First-principles data

According to GGA-PBEsol, monoclinic (P21/c) ZrO2 with Ge on 3.12% of the cation sites (stress-free, one quasi-random Zr31GeO64 cell) (remark: not checked against measurements) has a computed bandgap (counting any defect levels) of 3.44 eV.
At the ωB97X-D3(BJ) level, gaseous InCl2(StBu)⁺ (doublet, cation of: (tert-butanethiolato)dichloroindium) shows a Hirshfeld atomic charge of In of 0.68 e, a Hirshfeld partial charge on each chlorine atom of -0.14 e, a Hirshfeld charge on the tert-butanethiolato ligand of 0.60 e, a Hirshfeld ρ<sub>s</sub>(In) of 0.03, an unpaired spin population on each chlorine from Hirshfeld analysis of 0.00 and a Hirshfeld spin population on the tert-butanethiolato ligand of 0.96.